Computed values

inverse spinel CuGa2O4 (Imma) | r2SCAN+U | shear elastic modulus 82 GPa | E 217 GPa
orthorhombic NbCu3O4 (Pnma, orthorhombic), (010) surface plane | DFT (r2SCAN) | specific surface energy 0.46 J m⁻²